Computed values

Ca4Pt2Pd (R-3m); r2SCAN meta-GGA; density of electronic states g(E) within roughly 0.2 eV on either side of the Fermi level 0.294 states/eV per atom